β-Si3N4(0001) (clean, reconstructed surface), one impact of a neutral 25 eV Br atom, impacting along the normal, in-plane distances 1.78 Å from N (0.8 Å below the top) and 0.46 Å from Si (1.9 Å below the top), at 0 K, when the force on the projectile peaks / RPBE on r2SCAN geometries (remark: not checked against measurements; one trajectory, not a mean) / potential energy referenced to the undisturbed surface and a distant projectile 11.02 eV
hydroxylated monoclinic HfO2(-111), with 2.3 terminal OH, 2.3 bridging OH and 2.3 H2O per nm², one impact of a neutral 25 eV Ar atom, incident along the normal, aimed at a point 0.1 Å from the highest Hf atom, on a line that passes 1.78 Å from O 1.0 Å below the top and 0.10 Å from Hf 2.1 Å below the top, slab at 0 K, at the moment of the greatest force on the projectile / PBEsol on r2SCAN geometries (remark: not checked against measurements; one trajectory, not a mean) / potential energy referenced to the undisturbed surface and a distant projectile 19.36 eV
bare MgO(100) surface, one impact of a neutral 25 eV H atom, incident along the normal, on a line that passes 1.09 Å from O at the top and 1.11 Å from Mg at the top, slab at 0 K, at the moment of the greatest force on the projectile / HSE06 on r2SCAN geometries (remark: not checked against measurements; one trajectory, not a mean) / potential energy referenced to the undisturbed surface and a distant projectile 16.99 eV
amorphous SiO2 with 4.1 Si-CH3 per nm², one impact of a neutral 25 eV Xe atom, incident along the normal, on a line that passes 0.98 Å from H 1.2 Å above the top and 1.54 Å from H 1.4 Å above the top, slab at 0 K, at the moment of the greatest force on the projectile / r2SCAN (remark: not checked against measurements; one trajectory, not a mean; a learned potential made the glass) / potential energy referenced to the undisturbed surface and a distant projectile 6.43 eV
Si(100)-2×1 fully covered by H-Si-Si-H dimers, one impact of a neutral 50 eV Ar atom, incident at 55° from the normal, on a line that passes 1.07 Å from H 1.4 Å above the top and 1.85 Å from Si at the top, slab at 0 K, at the moment of the greatest force on the projectile / r2SCAN+rVV10 on r2SCAN geometries (remark: not checked against measurements; one trajectory, not a mean) / potential energy referenced to the undisturbed surface and a distant projectile 20.33 eV